{"compound": "gaseous GaBr3(thf)", "system": "thf: tetrahydrofuran", "method": "PBE0-D3(BJ)", "molecular dipole moment [D]": 6.56, "HOMO level [eV]": -7.89, "theoretical E_gap (HOMO-LUMO) [eV]": 6.70, "ZPE [kJ mol⁻¹]": 321.1, "standard molar entropy at 298 K [J/(mol K)]": 488, "harmonic frequency of the mode with the highest IR intensity [cm-1]": 884}